Calculated properties

Task: estimate the r2SCAN result for Ag2 Ga1 Mg1 S4 [I4̄].
Answer: DOS at EF 0.75 per eV per atom